## LiBa2AlO4 in P21/m, monoclinic
r²SCAN shifted to the HSE06 gap results
refractive index at 589 nm (along b): 1.82
refractive index at 589 nm (at 47° from c): 1.84
refractive index at 589 nm (at 26° from a): 1.86